Q: What does r2SCAN+rVV10 give for a (01-12)-oriented F<sub>6</sub>PbZn surface (R-3)?
A: The ionization potential (semilocal DFT) is 10.23 eV and the electron affinity χ from a semilocal functional is 7.70 eV.

Task: estimate the DFT-HSE06 result for scheelite cerium(IV) germanate.
Answer: calculated band gap 3.25 eV

Q: What does DFT-HSE06 give for Cs<sub>3</sub>TaTe<sub>4</sub> (Pnma)?
A: The calculated band gap is 2.38 eV.

Task: estimate the r2SCAN+rVV10 result for CoFe<sub>3</sub>Si<sub>4</sub>Ta<sub>4</sub> (Pm).
Answer: bulk elastic modulus 215 GPa

Q: What does DFT-r2SCAN give for a (112)-oriented AlMn<sub>3</sub> surface (I4/mmm)?
A: The electron work function is 4.60 eV.

Q: What does DFT-r2SCAN give for a (103)-oriented Ca<sub>5</sub>Si<sub>3</sub> surface (I4/mcm)?
A: The γ<sub>surf</sub> is 0.92 J m-2.

Task: estimate the DFT-r2SCAN result for Be<sub>2</sub>Si<sub>2</sub>ThY (P-3m1).
Answer: calculated band gap 0.00 eV

Task: estimate the the study of doping limits (r2SCAN+rVV10, against HSE06's band edges) result for As<sub>4</sub>Ga<sub>3</sub>Tl (I-42m).
Answer: E<sub>F</sub> − E<sub>V</sub> at the p-type doping limit -0.21 eV and depth of the n-type pinning level below the bottom of the conduction band -0.56 eV